Sc-Co-Rh-Ga compound Sc₄Co₂RhGa in R-3m by r2SCAN => scandium 3d density of states at the Fermi energy per eV per scandium atom 0.27, cobalt 3d density of states at the Fermi energy per eV per cobalt atom 0.17, rhodium 4d density of states at the Fermi energy per eV per rhodium atom 0.067, gallium 4s density of states at the Fermi energy per eV per gallium atom 0.017, gallium 4p density of states at the Fermi energy per eV per gallium atom 0.16
Nb-Pt compound NbPt₂ in Immm by r2SCAN => resistivity–mean free path product along the worst axis 23.8 ×10⁻¹⁶ Ω m²
bismuth iron oxide Bi₂Fe₂O₇ in Fd-3m by r²SCAN+U => position of the reflectivity dip 480 nm, reflectivity at the dip wavelength 26 %
Nb2Ni2Pd in P4/mbm by r2SCAN => bulk elastic modulus 216 GPa